DFT results

bare CoSi2(111), ending in a Si-Co-Si trilayer, surface Co atom (bonded to 6 Si, and to C of the adsorbate; 0.1 Å below the adsorbate-free surface's top heavy atom) beside intact adsorbed CoCp(CO)2, coverage 0.91 per nm² by r²SCAN+rVV10 (remark: partly dissociated, with a bond stretched by over 18%) => smallest bond length d(Co–Si) 2.28 angstrom, maximum Co–Si bond length 2.50 angstrom, surface–adsorbate Co–C bond length 1.80 angstrom